First-principles data

At the HSE06 level, a defect pair of a N-site vacancy and Mn replacing Ga in gallium nitride (GaN) (overall spin moment 4 μB when the defect charge is +1, 5 μB when it is 0, metastable arrangement when it is +1) shows a (0/+) charge transition level above the VBM of 0.84 eV and a (0/+) charge transition level below the CBM of 2.38 eV.